| formula | space group | system | method | remark | result |
|---|---|---|---|---|---|
| B2 AlCo | Pm-3m | - | r²SCAN | - | N(E) within ~0.2 eV of EF 0.353 states/eV per atom |
| CaGeSi | R3m | - | PBE+D3(BJ) | - | N(E) within ~0.2 eV of EF 0.192 states/eV per atom; mean Fermi speed 4.264 10⁵ m/s |
| ordered PtS₀.₅Te₀.₅ | P2₁/m | - | PBEsol | - | N(E) within ~0.2 eV of EF 0.461 states/eV per atom |
| Mg3Sc | Pm-3m | (111) surface, 7.8 Å film | revPBE | - | N(E) within ~0.2 eV of EF 0.971 states/eV per atom |
| Cu | - | (110) surface plane, 5.0-Å-thick slab | PBEsol | doubtful | N(E) within ~0.2 eV of EF 0.380 states/eV per atom |
| Nb2WMo2 | I4/mmm | (101) surface, 6.3 Å film | PBE | - | N(E) within ~0.2 eV of EF 1.083 states/eV per atom |
| 1T-TiSe₂ | - | ultrathin sheet, layer count 1 | LDA | - | N(E) within ~0.2 eV of EF 0.317 states/eV per atom |
| NiAl intermetallic | R-3m | (10-10) surface plane, 6.2-Å-thick slab | PBE | - | N(E) within ~0.2 eV of EF 0.612 states/eV per atom |
| MnSe | - | (001) film, about 8 Å thick, with Fe for the outermost Mn | PBEsol | - | N(E) within ~0.2 eV of EF 1.799 states/eV per atom; spin polarisation of the electronic states near the Fermi level -54.81 %; highest spin moment of any atom 3.776 μ_B |
| Ru | - | film with its surfaces parallel to the (0001) planes, t ≈ 9 Å, outermost Ru atoms replaced with Pt | PBE | - | N(E) within ~0.2 eV of EF 0.989 states/eV per atom |
| Ti₂WSi₆ (titanium tungsten silicide) | C2/m | - | PW91 | - | N(E) within ~0.2 eV of EF 0.395 states/eV per atom |
| TiN (titanium nitride) | - | - | PW91 | - | N(E) within ~0.2 eV of EF 0.427 states/eV per atom; mean Fermi speed 6.981 10⁵ m/s |
| HfVTe₄ (hafnium vanadium telluride) | P2/m | ultrathin sheet, layer count 1 | r²SCAN | - | N(E) within ~0.2 eV of EF 0.391 states/eV per atom; spin polarisation of the electronic states near the Fermi level 52.22 %; highest spin moment of any atom 1.763 μ_B |
| TiAl₂ intermetallic | Cmmm | (010) surface plane, 12.1-Å-thick slab | RPBE | - | N(E) within ~0.2 eV of EF 0.460 states/eV per atom |
| L10 AgAu | P4/mmm | (101) surface plane, 12.0-Å-thick slab | PBEsol | - | N(E) within ~0.2 eV of EF 0.294 states/eV per atom |
| CoNiCu intermetallic | P3m1 | (11-20) surface plane, 6.3-Å-thick slab | PBE | - | N(E) within ~0.2 eV of EF 1.150 states/eV per atom; spin polarisation of the electronic states near the Fermi level -70.62 %; highest spin moment of any atom 1.875 μ_B |
| AgCu2Sn | Pmn21 | (100) surface, 4.4 Å film | PBEsol | doubtful | N(E) within ~0.2 eV of EF 0.390 states/eV per atom |
| Li₂Pt intermetallic | P6/mmm | (11-20) surface plane, 12.5-Å-thick slab | PBE | - | N(E) within ~0.2 eV of EF 0.259 states/eV per atom |
| ZrGe (zirconium germanide) | - | film with its surfaces parallel to the (10-10) planes, t ≈ 10 Å, outermost Ge atoms replaced with Al | PBE | doubtful | N(E) within ~0.2 eV of EF 0.753 states/eV per atom |
| hcp Cd | - | (0001) surface plane, 10.6-Å-thick slab | PBE | doubtful | N(E) within ~0.2 eV of EF 0.223 states/eV per atom |
| Ni₃In₂Bi₂ intermetallic | C2/m | (001) surface plane, 5.2-Å-thick slab | r2SCAN+SOC | doubtful | N(E) within ~0.2 eV of EF 0.723 states/eV per atom |
| CdI2-type CoO₂ | - | - | LDA | - | N(E) within ~0.2 eV of EF 0.899 states/eV per atom; mean Fermi speed 1.608 10⁵ m/s; spin polarisation of the electronic states near the Fermi level -40.62 %; highest spin moment of any atom 0.496 μ_B |
| tetragonal CsO2 | I4/mmm | (001) surface, 14.3 Å film | r²SCAN | - | N(E) within ~0.2 eV of EF 2.205 states/eV per atom |
| HfNi3 | P63/mmc | (0001) surface, 12.9 Å film | PBEsol | doubtful | N(E) within ~0.2 eV of EF 0.370 states/eV per atom |
| rhombohedral Bi | R-3m | (10-11) surface, 18.9 Å film | BLYP | - | N(E) within ~0.2 eV of EF 0.263 states/eV per atom |
| C14 Os₂Sc | - | (10-10) surface plane, 13.4-Å-thick slab | r²SCAN | - | N(E) within ~0.2 eV of EF 1.042 states/eV per atom |
| Ti2CO | R-3m | (10-10) surface, 3.5 Å film | PBEsol | - | N(E) within ~0.2 eV of EF 0.654 states/eV per atom |
| Co₂NiSi₆ (cobalt nickel silicide) | Immm | (100) surface plane, 7.5-Å-thick slab | PBE | - | N(E) within ~0.2 eV of EF 0.518 states/eV per atom |
| MoReS4 | Cm | sheet, 1 layer | optB88-vdW | - | N(E) within ~0.2 eV of EF 0.559 states/eV per atom |
| Ta₂NbP₃ (tantalum niobium phosphide) | - | film with its surfaces parallel to the (10-10) planes, film thickness ca. 10 Å, Miller–Bravais indices {11-20} in the underlying hexagonal lattice | PBEsol | - | N(E) within ~0.2 eV of EF 0.490 states/eV per atom |
| CoFe | P21/m | (010) surface, 6.0 Å film | PBE | - | N(E) within ~0.2 eV of EF 0.927 states/eV per atom; spin polarisation of the electronic states near the Fermi level -67.92 %; highest spin moment of any atom 2.819 μ_B |
| Au₉HgSn₂ intermetallic | C2 | (100) surface plane, 13.2-Å-thick slab | RPBE+D3 | - | N(E) within ~0.2 eV of EF 0.299 states/eV per atom |